Computed values

Within r²SCAN, O5Sr2Ti2 (space group P42/mmc) is found to have a density of 4.87 g/cm³, an energy above competing phases of 35 meV/atom, a cohesive energy of 6.22 eV/atom and a states at Fermi level of 0.28 per eV per atom.